1. the gas-phase insertion W(CH3)6 + SiF2 → W(SiF2CH3)(CH3)5: ωB97X-D3(BJ) r(W–C) of the reacting bond in the first reactant 2.13 Å, MBO of the reacting W–C bond in reactant 1 1.09, q_Hirshfeld(W) in the first reactant 0.64 e